| formula | symmetry | theory | volumetric mass density [g cm⁻³] | E_hull (compound itself excluded from the hull) [meV per atom] | cohesive energy (E_coh) [eV atom⁻¹] | density of states at the Fermi level [per eV per atom] |
|---|---|---|---|---|---|---|
| BaAg3Al2 | No. 191 | r2SCAN | 6.52 | 110 | 3.15 | 0.59 |